Computed values

formula & symmetry & case & method & remark & ΔH$_f$ [eV per atom] \\
\hline
Hf$_3$NiSb$_2$Zr$_3$ & #189 & - & LDA & doubtful: it includes the strain energy of another functional's geometry & -0.62 \\
Cd$_2$S$_3$Sn$_4$Te$_3$ & #10 & - & GGA-PBEsol & - & -0.30 \\
AlB$_4$Cr$_2$V & #47 & - & LDA & doubtful: it includes the strain energy of another functional's geometry & -0.66 \\
BaNb$_2$O$_6$ & #51 & - & GAM & - & -2.45 \\
C$_{18}$H$_{16}$Cl$_2$N$_4$O$_2$Te$_2$ & #2 & - & r²SCAN+D3(BJ) & - & -0.14 \\
Mo$_7$W & #225 & - & BEEF-vdW & - & 0.43 \\
Se$_4$Te$_2$Ti$_2$Zr & #164 & - & rev-vdW-DF2 & - & -1.08 \\
CoPtNi2Si4 & Amm2 & Amm2 order with 50% unlike pairs & LDA & doubtful: it includes the strain energy of another functional's geometry & -0.42 \\
LuLaGeN2O2 & P3m1 & - & HSE & - & -1.79 \\
Al$_4$C$_4$LiNa$_3$ & #187 & - & PET-OMAD-S (machine-learned potential) & - & 0.22 \\
Pb$_2$S$_3$Sn$_4$Te$_3$ & #156 & - & LDA & doubtful: it includes the strain energy of another functional's geometry & -0.39 \\
Al$_3$AsGaSb$_3$ & #156 & - & GGA-PBEsol & - & -0.13 \\
Fe$_5$Ni$_2$PdPt$_2$ & #123 & - & r²SCAN & doubtful: it includes the strain energy of another functional's geometry & -0.16 \\
U2RhIn8 & P4/mmm & - & GGA-PBEsol & not the ground state & -0.10 \\
C$_4$Ta$_7$V & #6 & - & PET-MAD-S 1.6 (machine-learned potential) & - & -0.68 \\
Al$_4$BN$_4$P & #160 & - & r²SCAN & - & -0.91 \\
O$_5$Zr & #63 & - & rev-vdW-DF2 & - & -1.22 \\
C$_5$H$_3$Cl$_2$HgI$_2$N & #15 & - & MS1 & doubtful: it includes the strain energy of another functional's geometry & -0.14 \\
Ge$_5$Si$_6$Sn$_3$ & #8 & - & GGA-PBEsol & - & 0.08 \\
CaGa$_2$GeO$_6$ & #148 & - & GGA-PBEsol & - & -2.18 \\
Ag$_4$AlCu$_3$ & #139 & - & GGA-PBEsol & - & 0.01 \\
PtPu & #221 & - & MACE-MPA-0 (machine-learned potential) & - & -0.84 \\
RuCu4Al2 & I4mm & - & HSE & doubtful: it includes the strain energy of another functional's geometry & 0.13 \\
Pt$_2$SSe$_5$Sn & #156 & - & LDA & doubtful: it includes the strain energy of another functional's geometry & -0.38 \\
MgPd$_2$Zr & #65 & - & r²SCAN & - & -0.67 \\
Au$_4$In & #74 & - & r²SCAN+rVV10 & - & -0.09 \\
CdMnS2 & Cm & - & GGA-PBEsol & - & -0.54 \\
Y2FeCoGe4 & C2, #5 & C2 ordering & SevenNet-0 (machine-learned potential) & - & -0.60 \\
AuPSr$_2$ & #160 & - & r²SCAN & - & -1.01 \\
Al$_3$InLa$_4$Zn$_4$ & #6 & - & GGA-PBEsol & - & -0.43 \\
Ba5As2OTe & P4/mmm & - & GGA-PBEsol & - & -1.56 \\
IrRbS$_2$ & #164 & - & GGA-PBEsol & - & -0.72 \\